Computed values

We ran r2SCAN+rVV10 on wurtzite AlN alloyed with Hf at 8.33% of the metal sites and C at 8.33% of the non-metal sites (0 GPa, Al₄₄Hf₄C₄N₄₄ quasirandom supercell, single configuration) and found that its κ⊥ (static, perpendicular to c, fixed strain) is 8.61 and its static dielectric tensor component ε33 at fixed strain is 13.18.
When a free pair of neutral potassium and rhenium atoms (head-on impact, CM-frame energies, lowest electronic state obtained) is calculated with scalar-relativistic Hartree-Fock (remark: not checked against measurements), the minimum internuclear distance at a collision energy of 300 eV is 0.848 angstrom, the minimum internuclear distance at a collision energy of 1000 eV is 0.610 angstrom and the minimum internuclear distance at a collision energy of 3000 eV is 0.432 angstrom.
We ran ωB97X-D3(BJ) on gaseous SiCl3(OCH2CF3)⁻ (doublet, anion of: trichloro(2,2,2-trifluoroethoxy)silane) and found that its smallest silicon–chlorine internuclear separation (central atom to ligand) is 2.126 angstrom, its longest Si–Cl distance from the central atom to a ligand is 2.288 angstrom, its interatomic distance d(Si-O) is 1.676 angstrom, its smallest Cl–Si–Cl valence angle is 97 °, its maximum Cl–Si–Cl valence angle is 158 ° and its min ∠Cl-Si-O is 94 °.
When gaseous BFBr (name: bromofluoroboron) is calculated with ωB97M-V//ωB97X-D3(BJ), the positive-ion energy change on relaxing from the neutral's geometry is -1.56 eV and the energy of the relaxed anion relative to the anion at the neutral geometry is -0.76 eV.
When a Zn atom (bonded to 4 O; 2.94 Å from the defect) at an O vacancy holding one H (charge -1; as H on metal; the missing O was bonded to 1 In and 2 Ga; nearest metals Ga at 1.6 Å, Ga at 1.8 Å, In at 2.3 Å, Zn at 3.2 Å and Zn at 3.2 Å) in a-InGaZnO₄ (low density, 4.75 g/cc) is calculated with LAK on r2SCAN geometries (remark: such values missed their lab check; a learned potential made the glass; metals trap two of the electrons, and in HSE06 such forms are almost never as stable as charge +1; the sign means little, as η is near 1), the ⁶⁷Zn C_Q is 27.1 MHz.
We ran HISS + transition-state theory with a kT/h prefactor on a Si dangling bond backed by two C and one N near the nitrided SiO2/4H-SiC(11-20) interface (0.6 Å into the 4H-SiC from interface 1, total charge 0, reaction: Si-H + HCl → Si-Cl + H2) (remark: one path at one site in one model; not checked against measurements) and found that its common logarithm of the forward rate coefficient in s⁻¹, with zero-point correction, at 125 °C is 3.0, its common logarithm of the forward rate coefficient in s⁻¹, with zero-point correction, at 400 °C is 7.3, its log10 kr (s⁻¹, ZPE-corrected, T = 125 °C) is -9.6 and its log10 kr (s⁻¹, ZPE-corrected, T = 400 °C) is -0.2.
When In/W co-substituted anatase TiO₂ with 2 In and 1 W on the Ti sublattice per 8 f.u. (stress-free P1 structure, lowest-energy arrangement identified, parent anatase axes, a ≤ b) is calculated with LDA (remark: not checked against measurements; the cell is polar, so this may be a frozen ferroelectric's response; includes local shifts around the defects), the ionic polarization P_ion (nominal charges) is 5.0 μC/cm².
When a surface Ge atom (bonded to H, 2 Ge and Si, and to Mo of the adsorbate; 1.7 Å below the adsorbate-free surface's top heavy atom) beside reacted MoO2Cl2 (split into Cl2MoO (on Ge and H) and O (on Ge and Si)) on Si₀.₅Ge₀.₅(100) with Si–OH and Ge–H on every dimer, alternating sides along the dimer row (adsorption density 0.82 nm⁻²) is calculated with r2SCAN on r2SCAN+rVV10 geometries (remark: one random arrangement of the alloy; other products may be lower), the Q_Bader of Ge (ground state) is -0.04 e and the final-state partial charge on Ge from Bader analysis, including the charge of the core hole is -0.42 e.
We ran r2SCAN+rVV10//rev-vdW-DF2 on CO adspecies on the Si termination of tetragonal WSi₂(112) (remark: the same calculation in rev-vdW-DF2 missed its lab check) and found that its binding energy to the surface (negative if bound) is -0.83 eV and its ΔE_form with CH₄, H₂O and H₂ gases as the energy reference is 2.24 eV.
When the aqueous cleavage of the Si-O bond of Si(OH)-O at a bridgehead of the cage Si(OSiH2O)3SiH (a cluster model of SiO2) by water (3 further explicit waters, in pure water, associative path) is calculated with PBE0-D3(BJ)/SMD//B3LYP-D4 (remark: this method missed its lab check), the ΔG‡ at 25 °C (maximum rise in G from the reactants or any prior minimum) is 89.3 kJ mol⁻¹ and the per-bond log10 TST rate (rate in s⁻¹) in water alone at T = 25 °C is -2.8.
We ran harmonic transition-state theory on r2SCAN+rVV10//rev-vdW-DF2 on CH₃CH(CH₃)NCHCNCH(CH₃)CH₃(ads) → CH₃CH(CH₃)NCHC(ads) + CH₃CH(CH₃)N(ads) on CoSi₂(111) with Si termination (remark: the same calculation in rev-vdW-DF2 missed its lab check on barriers) and found that its log₁₀ of the forward rate constant kf (s⁻¹) at 200 °C is -0.4, its log₁₀ of the forward rate constant kf (s⁻¹) at 300 °C is 1.9, its log₁₀ of the forward rate constant kf (s⁻¹) at 400 °C is 3.6 and its log10 kb (s⁻¹ per site, unit coverages) at 300 °C is 5.6.
We ran transition-state theory on r2SCAN+rVV10 on the reaction C8H17S* + H* → OctSH at a full inhibitor layer of 1-octanethiol (bound by OctSH + OH* → C8H17S* + H2O; 4.5 per nm²) on amorphous Al₂O₃ with 7.2×10¹⁴ OH/cm² (1.11 nm² surface unit cell) (remark: this method missed its lab check on layers' densities and losses; one patch of a glass that a learned potential made; the saddle may be that of another motion; the slab has a lower form) and found that its Arrhenius activation energy in the forward direction at 250 °C is 1.17 eV, its common logarithm of the preexponential factor (in s⁻¹) of the forward rate constant at 250 °C is 13.7, its log10(kf/s⁻¹) at 250 °C is 2.4 and its common logarithm of the rate coefficient for the reverse process (per second) at 250 °C is 8.6.
When a Cl atom (bonded to Al, and to Mo of the surface) of intact adsorbed AlCl3 on bare Mo(110) (coverage 0.89 per nm²) is calculated with r2SCAN ΔSCF on r2SCAN+rVV10 geometries (remark: its lab check passed, but had no case like this; at best metastable, as a reacted form is lower), the Cl 2p3/2 XPS peak position on a Fermi-referenced binding-energy scale calibrated with one measured line is 198.93 eV.
When a C atom (bonded to 2 H, C and Zn; one of 2 alike) of intact adsorbed ZnEt2 on NH₂/NH-terminated β-Si₃N₄(0001) with 6.0 NH₂ nm⁻² and 6.0 NH nm⁻² (adsorption density 0.67 nm⁻²) is calculated with HSE06 ΔSCF on r2SCAN+rVV10 geometries (remark: not checked against measurements), the core-level C 1s binding-energy shift (relative to C bonded to 2 H, C and Zn in gaseous ZnEt2) is -2.23 eV.
When the etch step (*Si)2(*SiH)SiF + H2O(g) → (*Si)(*SiH)SiF(OH) + *SiH (H2O breaking the Si-Si back bond) on Si(100)-(2×1), with one H on each dimer atom (1.18 nm² cell) is calculated with rev-vdW-DF2//r2SCAN+rVV10 (remark: r2SCAN+rVV10 missed its lab check on barriers), the intrinsic activation energy (relative to the adsorbed reactant) is 1.37 eV, the transition-state energy vs. reactants at infinite separation is 1.07 eV, the reverse reaction barrier is 1.41 eV and the effective barrier, defined as the largest rise from any state to a later state is 1.37 eV.
When a free pair of neutral hydrogen and hafnium atoms (head-on impact, CM-frame energies, lowest electronic state obtained) is calculated with scalar-relativistic ωB97M-V (remark: not checked against measurements), the minimum internuclear distance at a collision energy of 300 eV is 0.365 angstrom, the minimum internuclear distance at a collision energy of 1000 eV is 0.2211 angstrom and the minimum internuclear distance at a collision energy of 3000 eV is 0.1273 angstrom.
When the aqueous conversion of [Cu(SO3)(H2O)3] (square pyramidal, doublet, ligand bound by 2 O) to [Cu(SO3)(H2O)2] (square planar, doublet, ligand bound by 2 O) (balanced by liquid water; ligand, in any protonation state: sulfite) is calculated with LC-ωPBE-D3(BJ)/SMD//B3LYP-D4 with no outer waters (remark: not checked against measurements), the ΔG°(25 °C) is 2.1 kJ mol⁻¹.
When P on Hf's site in monoclinic HfO2 (P21/c) (charge +1, C1 symmetry, local vibrational mode: the 2nd highest of 4) is calculated with RPBE at r2SCAN's lattice (remark: its lab check passed, but had no case like this), the ω_harm is 979 cm^-1.
We ran binary-encounter-Bethe (BEB) theory on Hartree-Fock orbitals with an ωB97M-V threshold on gaseous ZrF4(thf) (name: tetrafluoro(tetrahydrofuran)zirconium) (remark: not checked against measurements; Hartree-Fock's electronic state may differ from DFT's) and found that its maximum total electron ionization cross section σ_max is 17.0 Å² and its E(σ_max) for electron-impact ionization is 101 eV.
We ran PBE0-D3(BJ) on gaseous Hf(iPr)4 and found that its magnitude of the dipole moment is 0.25 D, its ε_HOMO is -6.37 eV, its computed energy difference between the LUMO and the HOMO is 5.90 eV, its zero-point energy (ZPE) is 959.4 kJ mol⁻¹, its standard molar entropy at 298 K is 659 J/(mol K) and its harmonic wavenumber of the most intense infrared absorption is 3000 cm^-1.
When the reaction CH₃CH₂CHC* → CH₃CHCHC* + H* on Ru/Si-terminated CsCl-type RuSi(110) is calculated with harmonic transition-state theory on RPBE//rev-vdW-DF2, the log₁₀ of the forward rate constant kf (s⁻¹) at 200 °C is -1.9, the log₁₀ of the forward rate constant kf (s⁻¹) at 300 °C is 0.6, the log₁₀ of the forward rate constant kf (s⁻¹) at 400 °C is 2.4 and the log10 kb (s⁻¹ per site, unit coverages) at 300 °C is 3.9.
When layered hexagonal (held flat) GaN with Mg on 16.7% of the cation sites and Zr on 16.7% of the cation sites (stress-free, one quasi-random Ga32Mg8Zr8N48 cell) is calculated with HSE06 on r2SCAN+rVV10 geometries (remark: not checked against measurements), the energy relative to the wurtzite-type (B4) structure is 233.2 meV per formula unit.
We ran transition-state theory with Eckart tunneling on ωB97M-V//ωB97X-D3(BJ) on the metathesis reaction MoO₂F₂ + AlH₃ → MoH(O)₂F + AlH₂F in the gas phase (remark: not checked against measurements; in ωB97M-V at 300 °C it's limited by collisions, so only an upper bound; overstated, as the saddle lies below the reactants; the pair may be trapped as a complex; a second search found a slower path, over a saddle) and found that its log10 of the bimolecular rate constant in cm³/(molecule·s) at 100 °C (high-pressure limit) is -9.4, its log10 of the bimolecular rate constant in cm³/(molecule·s) at 200 °C (high-pressure limit) is -9.3, its log10 of the bimolecular rate constant in cm³/(molecule·s) at 300 °C (high-pressure limit) is -9.3 and its log10 of the bimolecular rate constant in cm³/(molecule·s) at 400 °C (high-pressure limit) is -9.2.
We ran r²SCAN on amorphous indium gallium oxide (In:Ga = 1:2) with self-trapped holes forming a peroxide defect of charge +2 (charge +2, as a peroxide ion, with O bonded to Ga at 1.95 Å, Ga at 2.00 Å, and O bonded to Ga at 2.04 Å, In at 2.20 Å) (remark: a learned potential made the glass) and found that its interatomic distance in the O–O bond is 1.468 angstrom, its ω_max of the defect (harmonic, host fixed) is 887 cm^-1 and its Bader charge averaged over those O atoms is -0.71 e.
We ran DD-RSH-CAM on B on C's site in Si2CN4 (Aea2) and found that its dNN(B–N) at q = +1 is 1.30 angstrom, its displacement of B from the lattice site in charge state +1 is 0.00 angstrom, its dNN(B–N) at q = 0 is 1.29 angstrom, its displacement of B from the lattice site in charge state 0 is 0.10 angstrom, its dNN(B–N) at q = -1 is 1.29 angstrom and its displacement of B from the lattice site in charge state -1 is 0.09 angstrom.
When adsorbed F* on the (0001) facet of Ru (P6₃/mmc) (type-B close-packed step (triangular microfacet) of the unreconstructed (011̄9) vicinal face, alternating A and B steps at a mean spacing of 10.5 Å, F coverage of one per 8.1 Å of step) is calculated with r2SCAN+rVV10 on rescaled PBEsol geometries (remark: not checked against measurements), the E_terrace − E_step (total energies at the most stable site of each kind, positive if the step is preferred) is 0.43 eV, the change in step formation energy per unit length when F moves from a terrace site to a step site is -53 meV/Å, the log₁₀(θ_step/θ_terrace) for the most favorable step and terrace sites in the dilute Boltzmann limit at 25 °C is 7.2, the log₁₀(θ_step/θ_terrace) for the most favorable step and terrace sites in the dilute Boltzmann limit at 200 °C is 4.6 and the log₁₀(θ_step/θ_terrace) for the most favorable step and terrace sites in the dilute Boltzmann limit at 400 °C is 3.2.
We ran PBEsol + Boltzmann transport with a constant mean free path on D022-TiGa3 (I4/mmm) (r2SCAN structure) (remark: not checked against measurements) and found that its transverse Lorentz-force magnetoresistance Δρ/ρ (mean over three axes, B × MFP = 100 T nm) is 0.54 %, its transverse Lorentz-force magnetoresistance Δρ/ρ (mean over three axes, B × MFP = 1000 T nm) is 23 %, its longitudinal orbital MR (three-axis average, field × mean free path = 100 T nm) is 0.25 % and its longitudinal orbital MR (three-axis average, field × mean free path = 1000 T nm) is 9.3 %.
We ran HSE06 ΔSCF on an O atom (bonded to 3 Al at 1.73 to 1.88 Å; 3.7 Å from the defect's centre; 5.4 Å into the amorphous Al2O3 from the interface) at an O vacancy (charge 0; 4.4 Å into the amorphous Al2O3 from the interface) in a stack of amorphous SiO₂ with an amorphous Al₂O₃ overlayer (remark: atoms' shifts narrowly missed their lab check; one small model of the interface; includes a wider rearrangement of the stack; atoms move off their sites) and found that its defect-induced shift in the O 1s binding energy of the same atom is 0.78 eV.
We ran rev-vdW-DF2 on the reaction Ni(iPr-dad)2* → Ni(CH3CH(CH3)NCHCNCH(CH3)CH3)(iPr-dad)* + H* on Si-terminated NiSi2(111) (iPr-dad: 1,4-diisopropyl-1,4-diazabutadiene) and found that its r(C···H) of the scissile bond in the transition structure is 1.60 angstrom, its absolute value of the transition-state imaginary frequency, frozen slab is 1068 cm^-1, its net atomic Bader charges summed over the adsorbate in the transition state is -0.42 e and its zero-point energy correction to the forward activation energy is -0.18 eV.
When the gas-phase dissociative electron attachment e⁻ + Ge(SiH3) → Ge⁻ + SiH3 is calculated with ωB97M-V//ωB97X-D3(BJ) (remark: not checked against measurements), the thermodynamic energy threshold E_thr at 0 K is 1.20 eV.
We ran LDA on wz-GaN:Li,Hf with 12.5% Li and 25% Hf as percentages of all cation sites (0 GPa, Ga₃₀Hf₁₂Li₆N₄₈ quasirandom supercell, single configuration) (remark: not checked against measurements) and found that its thickness-mode electromechanical coupling coefficient kt² is 23.2 %.
When the gas-phase dissociative ionization e⁻ + MgEt(NH2) → Mg(NH2)⁺ + C2H5 + 2 e⁻ is calculated with B2GP-PLYP-D3(BJ)//ωB97X-D3(BJ) (remark: not checked against measurements), the thermodynamic energy threshold E_thr at 0 K is 9.47 eV.